Calculated properties

Within a mean-field microkinetic model on RPBE//rev-vdW-DF2 (worse than guessing on published processes), thermal ALD of Mo on Mo(110) from Mo(N(CH3)2)4, then HCOOH (doses: 10 Pa for 2 s then 100 Pa for 10 s, with 5 s purges) (remark: this model missed its lab check; the model has no sink for the precursor's carbon, so any that stays limits growth; saturation is unsure, as dense layers rebuild the surface; no growth of Mo, with solid Mo4O11 favoured; that may be false, as this functional puts deposition too far uphill) is found to have a net growth per cycle (GPC) of Mo at 100 °C of 0.00 atoms/nm², a net growth per cycle (GPC) of Mo at 200 °C of 0.00 atoms/nm², a net growth per cycle (GPC) of Mo at 300 °C of 0.00 atoms/nm² and a net growth per cycle (GPC) of Mo at 400 °C of 0.00 atoms/nm².